Simulation summary

Compound  Space group  System  Theory  Remark  Result
tungsten diselenide  -  Se PKA, 2H, bonded to 3 W, 150 atoms at 0 K, r2SCAN+rVV10 lattice, kick [-1 0.24 0.76 0.03], 38° off bond, 1.0 Å impact parameter with the Se atom 3.1 Å ahead, one run after a 27.1 eV kick  r²SCAN molecular dynamics  -  distance of the primary knock-on atom (PKA) from its initial position at 61.49 fs 2.87 Å; distance of the primary knock-on atom (PKA) from its initial position at 93.31 fs 3.57 Å; distance of the primary knock-on atom (PKA) from its initial position at 141.98 fs 3.88 Å; distance of the primary knock-on atom (PKA) from its initial position at 206.88 fs 3.73 Å; distance of the primary knock-on atom (PKA) from its initial position at 311.6 fs 3.86 Å; distance of the primary knock-on atom (PKA) from its initial position at 463.81 fs 5.14 Å
niobium disilicide  P6$_2$22, no. 180  free-standing wire, 1.18 nm across and running along [2-1-10],, 36-atom Nb$_{12}$Si$_{24}$ repeat unit  PBEsol on rescaled r²SCAN geometries  partly reconstructed from the ideal cut; functionals differ widely on its moments; its moments gain little, and may vanish with more k-points  Fermi-level DOS per atom 0.404 states/(eV atom)
amorphous oxide of Ga and Zn in the atomic ratio 1:5  -  O atom (bonded to 3 Zn; to 4 Zn without the defect; 1.69 Å from the defect) at interstitial H (charge +1; as a hydroxyl; nearest metals Zn at 2.5 Å, Zn at 2.6 Å, Zn at 2.6 Å, Zn at 2.7 Å and Zn at 2.7 Å)  DFT-r2SCAN  such values missed their lab check; a learned potential made the glass; includes a lasting rearrangement of the glass  ¹⁷O C_Q -2.89 MHz; electric field gradient asymmetry parameter 0.70
reaction MoO2(acac)2* → MoO2(acac)* + acac* on Mo(110) precovered with 11.4 Si per nm²  -  1.75 nm² cell, acac: acetylacetonate  r²SCAN+rVV10//rev-vdW-DF2  the same calculation in rev-vdW-DF2 missed its lab check on clean surfaces' barriers; the barrier may be too high, as the path starts above the reactants' lowest state; DFT didn't follow the whole path; it binds differently on the clean surface  ΔE$_{TS}$ relative to the clean surface (gas-phase reference for both) 3.65 eV